Within r2SCAN+D4, HN₂PTh₂ (Cmcm) is found to have a calculated electronic band gap of 1.20 eV.
Within DFT-r2SCAN, Fe₅Sn (P3̄m1) is found to have a calculated electronic band gap of 0.00 eV.
wurtzite BeSe (P63mc) was studied in DFT-HSE06, where its calculated electronic band gap equals 4.14 eV. In experiments on BeSe (F-43m), the band gap is 4.2 eV.
Ga₂N₄SnZn (I4̄2m) was studied in DFT-r2SCAN, where its calculated electronic band gap equals 1.08 eV.